r2SCAN+rVV10 predicts that the reaction [C4H10O3P]* + Ru(tmm)(CO)3 → [C4H10O3P]Ru(tmm)(CO)2* + CO (Ru(tmm)(CO)3 = tricarbonyl(trimethylenemethane)ruthenium) at a full inhibitor layer of butylphosphonic acid (bound by BuPO3H2 + OH* → PC4H10O3* + H2O; 3.4 per nm²), less one molecule per cell, on amorphous SiO2 surface with an OH density of 4.1 nm⁻² (surface cell area 1.45 nm²) (remark: an unconfirmed saddle; one patch of a glass that a learned potential made; the slab has a lower form) has a dTS(Ru–O), reacting atoms of 2.71 Å and a dTS(Ru–C), reacting atoms of 2.69 Å.